{"compound": "Ti2TaOs", "space_group": "P4/mmm", "method": "MACE-MPA-0 (machine-learned potential)", "remark": "without LO-TO splitting", "ω_max(Γ) [cm^-1]": 308}
{"compound": "HfFe5", "space_group": "F-43m", "system": "+2% biaxial strain in the (001) plane", "method": "HSE", "net spin moment [μB per atom]": 2.04}
{"compound": "NaHgPbSb", "space_group": "F-43m", "method": "MACE-MPA-0 (machine-learned potential)", "GH [GPa]": 7.00, "VRH Young's modulus [GPa]": 19.45, "elastic stiffness constant C11 [GPa]": 35.20, "elastic stiffness constant C12 [GPa]": 26.07, "elastic stiffness constant C44 [GPa]": 9.33, "isotropic Poisson ratio (VRH)": 0.389}
{"compound": "CoPtGeSi", "space_group": "Pmc21, no. 26", "method": "r²SCAN", "lattice constant a [Å]": 3.455, "lattice parameter b [Å]": 5.992, "lattice constant c [Å]": 5.344, "density ρ [g/cm3]": 10.65, "average distance from each atom to its closest neighbor [Å]": 2.348, "minimum distance from Co to its nearest neighbors [Å]": 2.313}